First-principles data

r2SCAN gives a tellurium atom occupying a nickel lattice site (TeNi) (site 2 of 2) in Ni$_{3}$La$_{4}$O$_{8}$ (I4/mmm, no. 139) (1 in 6) (remark: doubtful) a substitutional energy of 0.98 eV. PET-MAD-S 1.6 (machine-learned potential) predicts that SnMg$_{3}$SSe$_{3}$ (Cm, no. 8) has a volume of 21.6 Å³/atom. LDA gives the (010) surface of Ag2Al (P21/m) (10.4 Å film) (remark: doubtful: it includes the strain energy of another functional's geometry) a γ$_{surf}$ of 1.23 J m-2. HSE06 predicts that Ta4Nb5W (Amm2) has a volume of 17.7 Å³/atom. PBEsol predicts that a neutral zirconium vacancy (VZr) in ordered Hf$_{0.75}$Zr$_{0.25}$N (P$\bar{6}$m2, no. 187) (32-atom cell, from the pure elements) has a ΔE$_{f}$ of 4.37 eV. r2SCAN gives neutral antisite indium on the selenium sublattice (InSe) (site 2 of 3) in a sheet of ordered InTe$_{0.25}$Se$_{0.375}$S$_{0.375}$ (32-atom cell) (remark: doubtful) a total magnetization of the cell of 0.333 μ_B and a maximum spin magnetic moment on a single atom of 0.030 μ_B. PBEsol predicts that a fluorine atom occupying an oxygen lattice site (FO) (next to 2 Cu) in CuLuO$_{3}$ (Pnma, no. 62) (1 in 24) (remark: doubtful) has a total magnetization of the cell of 0.106 μ_B and a maximum spin magnetic moment on a single atom of 0.012 μ_B. r2SCAN gives a phosphorus atom occupying a sulfur lattice site (PS) (next to 4 Sn and 2 Sr) in SnSrS$_{2}$ (Pmc2$_{1}$, no. 26) (1 in 16) (remark: doubtful: it includes the strain energy of another functional's geometry) a substitutional energy of 1.76 eV. HSE06 predicts that the (001) surface of CaAs2 (Pnma) (10.4 Å film) has a vacuum work function of 3.46 eV. HSE06 predicts that Sb substituting for Mg in orthorhombic MgSiN2 (Pna21) (12.5% Sb) has a lattice parameter along the a axis of 5.292 Å, a b-axis lattice constant of 6.538 Å, a c of 5.062 Å, a mean distance between the dopant and its 4 nearest neighbours of 2.397 Å and a relative change in mean atomic volume of 3.565 %. HSE06+D3(BJ) gives As4SO3 (P1) a formation energy of -0.46 eV/atom. PBEsol predicts that a slab model of the (111) surface of Pt$_{6}$Cr$_{2}$B (about 14 Å thick (on the ordered crystal's own axes)) has a lattice parameter along the a axis of 5.649 Å, an average nearest-neighbor distance of 2.224 Å and a vertical distance between the top and bottom atoms of 11.58 Å. WC gives a tin atom occupying a gallium lattice site (SnGa) in GaAu$_{2}$BaGe (Cmme, no. 67) (1 in 6) an average DOS within approximately ±0.4 eV of the Fermi level of 0.475 states/eV per atom. HSE06 predicts that a cadmium atom occupying an aluminum lattice site (CdAl) (site 1 of 3) in Al$_{10}$Cu$_{4}$Ru (I4/mmm, no. 139) (1 in 20) has an average DOS within approximately ±0.4 eV of the Fermi level of 0.310 states/eV per atom. rSCAN predicts that an yttrium atom occupying a zirconium lattice site (YZr) in ZrTe$_{2}$ (P6$_{3}$mc, no. 186) (12.5% Y) has an average DOS within approximately ±0.4 eV of the Fermi level of 0.228 states/eV per atom. LDA+U predicts that a cobalt atom occupying a lithium lattice site (CoLi) (site 2 of 2) in RhScLi$_{2}$O$_{4}$ (P2/m, no. 10) (1 in 8) (remark: doubtful: the moment doesn't fit the electron count, so bands are partly filled on this k-mesh) has a total magnetization of the cell of 2.226 μ_B and a maximum spin magnetic moment on a single atom of 2.317 μ_B.